Formula & Symmetry & Method & Compression modulus [GPa] \\
\hline
beryllium polyphosphate (BeP$_2$O$_6$) & C2/m & r2SCAN+rVV10 & 32 \\
Co$_2$SiP & P2$_1$/c & DFT-r2SCAN & 212 \\
Li$_2$Ni$_2$Ga$_2$Si & R$\bar{3}$m & DFT-PBEsol & 104 \\
Dy$_2$MgHfO$_6$ & P2$_1$/c & DFT-r2SCAN & 164 \\
SrSi(BO3)2 & R-3 & r2SCAN+rVV10 & 147 \\
Ca$_4$SiN$_4$ & P$\bar{1}$ & DFT-r2SCAN & 100 \\
PbYO2 & R-3m & DFT-r2SCAN & 104 \\
MgHg3S4 & I-42m & r2SCAN+rVV10 & 61 \\